First-principles data

compound  symmetry  method  remark  ΔE_mix vs. Fd-3m Si and Fd-3m Ge [meV/atom]
Ge3 Si1  P-4m2  WC  doubtful: it includes the strain energy of another functional's geometry  10.86
zinc-blende SiGe  -  DFT-PBEsol  doubtful  25.40
Ge5 Si3  P-43m  B3LYP  doubtful: it includes the strain energy of another functional's geometry  24.46
Ge7 Si1  P-43m  Tersoff (force field)  -  3.595